First-principles data

| formula | space group | method | bulk elastic modulus [GPa] |
|---|---|---|---|
| MgIrAgIn | F4̄3m | MACE-MPA-0 (machine-learned potential) | 120 |